compound & space group & system & functional & result \\
\hline
cubic perovskite calcium ferrate(IV) & - & - & WC+SOC & theoretical band gap 0.00 eV \\
nickel gallium antimonide (Ni$_{2}$GaSb) & #31 & +1.2% biaxial strain in the (001) plane & DFT-PBEsol & lattice constant a 3.712 Å; lattice constant b 5.569 Å; lattice constant c 5.729 Å; density 8.661 g/cm³; mean distance to the nearest neighbour 2.433 Å; shortest distance from Sb to its first shell of neighbours 2.485 Å \\